gaseous BMeI2, name: diiodo(methyl)borane / CCSD(T)//ωB97X-D3(BJ) (remark: not checked against measurements) / adiabatic ionization energy (the cation is rearranged): 9.13 eV / vertical electron affinity: 0.30 eV / adiabatic electron affinity: 0.80 eV / anion vertical detachment energy: 1.59 eV
gaseous Al(NEt2)3, name: tris(diethylamido)aluminium / B2GP-PLYP-D3(BJ)//ωB97X-D3(BJ) (remark: not checked against measurements) / adiabatic ionization energy: 7.10 eV
gaseous ZnEtF, name: ethylfluorozinc / r²SCAN-D4//ωB97X-D3(BJ) (remark: not checked against measurements) / adiabatic ionization energy: 9.63 eV
gaseous CoI(CO)2, name: dicarbonyliodocobalt / CCSD(T)//ωB97X-D3(BJ) (remark: not checked against measurements; a ground state's spin is unsure) / adiabatic ionization energy: 8.49 eV
gaseous H2S, name: hydrogen sulfide / CCSD(T)//ωB97X-D3(BJ) (remark: not checked against measurements) / adiabatic ionization energy: 10.40 eV
gaseous SnF4(NCMe), name: (acetonitrile)tetrafluorotin / B2GP-PLYP-D3(BJ)//ωB97X-D3(BJ) (remark: not checked against measurements) / adiabatic ionization energy (the cation is rearranged): 11.10 eV / vertical electron affinity: 0.11 eV / adiabatic electron affinity (the anion is in loosely held pieces): 2.23 eV / anion vertical detachment energy (the anion is in loosely held pieces): 4.57 eV
gaseous GaH2(NEtMe), name: (ethylmethylamido)dihydridogallium / PBE0-D3(BJ)//ωB97X-D3(BJ) (remark: not checked against measurements) / adiabatic ionization energy: 7.64 eV
gaseous Ga(NEt2), name: (diethylamido)gallium / PBE0-D3(BJ)//ωB97X-D3(BJ) (remark: not checked against measurements) / adiabatic ionization energy: 7.10 eV